rev-vdW-DF2 gives NH3(ads) on N(CH3)2-precovered Mo(321) with a N(CH3)2 areal density of 3.6 × 10^14 cm⁻² (slab cell with a surface area of 1.11 nm²) a shortest bond from adsorbate N to surface Mo of 2.31 Å and a longest N-H bond length within the adsorbate of 1.03 Å.